DFT results

According to HSE03, an ultrathin sheet of rhombohedral GeSb₂S₂Te₂ (R3m, #160) (1-layer-thick film) has a calculated band gap Eg of 1.08 eV. According to PBEsol, tetragonal Au₃In (I4/mmm, #139) has a calculated band gap Eg of 0.00 eV.